Calculated properties

Ta2CoAl in Pmmm, no. 47 | GGA-PBEsol | density 12.46 g/cm³ | mean distance to the nearest neighbour 2.703 Å | lattice constant a 2.804 Å | lattice constant b 3.851 Å | lattice constant c 5.526 Å | mean distance from the Co site to its 12 nearest neighbours 2.747 Å